Q: What does r2SCAN meta-GGA give for the Au₂Ta₅TiHf₂ (001) surface (Pmma)?
A: The surface energy is 1.5 J/m2.